First-principles data

LaNi2Si2 [I4/mmm, no. 139] by r2SCAN meta-GGA -> a-axis resistivity at 300 K 33 μΩ cm, resistivity parallel to c at 300 K 19 μΩ cm
Ti8CuAg3 [P4/mmm, no. 123] by r2SCAN meta-GGA -> a-axis resistivity at 300 K 32 μΩ cm, resistivity parallel to c at 300 K 61 μΩ cm
Ba4Nb14O23 [Cmmm, no. 65] by GGA-PBEsol -> a-axis resistivity at 300 K 240 μΩ cm, electrical resistivity along the b axis at 300 K 130 μΩ cm, resistivity parallel to c at 300 K 33 μΩ cm
Sc2Ga2Te [R-3m, no. 166] by r2SCAN meta-GGA -> a-axis resistivity at 300 K 22 μΩ cm, resistivity parallel to c at 300 K 28 μΩ cm
TiAl3-type Pd3In [I4/mmm, no. 139] by r2SCAN meta-GGA -> a-axis resistivity at 300 K 4.9 μΩ cm, resistivity parallel to c at 300 K 3.7 μΩ cm
LaOsSi3 [I4mm, no. 107] by PBEsol+SOC -> a-axis resistivity at 300 K 37 μΩ cm, resistivity parallel to c at 300 K 23 μΩ cm
SrPd2SnSi [P4/nmm] by r2SCAN meta-GGA -> a-axis resistivity at 300 K 25 μΩ cm, resistivity parallel to c at 300 K 86 μΩ cm
YNiGa [Pnma, no. 62] by r2SCAN meta-GGA -> a-axis resistivity at 300 K 45 μΩ cm, electrical resistivity along the b axis at 300 K 39 μΩ cm, resistivity parallel to c at 300 K 73 μΩ cm
TmNi4P2 [P4_2/mnm, no. 136] by r2SCAN meta-GGA -> a-axis resistivity at 300 K 56 μΩ cm, resistivity parallel to c at 300 K 36 μΩ cm
Dy2Pd2In [P4/mbm, no. 127] by r2SCAN meta-GGA -> a-axis resistivity at 300 K 38 μΩ cm, resistivity parallel to c at 300 K 29 μΩ cm
BaRu2P2 [I4/mmm] by r2SCAN meta-GGA -> a-axis resistivity at 300 K 18 μΩ cm, resistivity parallel to c at 300 K 30 μΩ cm
titanium diantimonide (TiSb2) [I4/mcm, no. 140] by PBEsol+SOC -> a-axis resistivity at 300 K 54 μΩ cm, resistivity parallel to c at 300 K 41 μΩ cm